Calculated properties

1. amorphous SiO2 terminated with free OH groups at 1.4 per nm², etch step (*O)3Si(OH) + HF(g) + NH3(g) → (*O)2SiF(OH) + *OH + NH3(g) (HF breaking the Si-O back bond, with NH3 as the proton's relay), at the Si that starts bonded to O at 1.62, O at 1.63, O at 1.65 and O at 1.66 Å, whose 1.66 Å bond breaks, 1.45 nm² cell: RPBE//r2SCAN+rVV10 (remark: not checked against measurements; one patch of a glass that a learned potential made; one site of one small amorphous model; the surface is metastable, as it has a lower form) pre-reaction coadsorption energy of the two molecules (negative values indicate binding) -0.78 eV, reaction energy from separated reactants to adsorbed products -1.65 eV